Calculated properties

## h-BN (P63/mmc), vacancy of N next to interstitial H, at the measured lattice, charge -1, spin 1/2, about Cs symmetry, nucleus: B with 3 N at 1.42 to 1.43 Å, 2.39 Å from the atom with the most spin
HSE06 results
remark: in a test radical the isotropic part was over 25% off the all-electron value
¹¹B Fermi contact term A_iso: 5.12 MHz
b(¹¹B) (A∥ = a + 2b): 3.54 MHz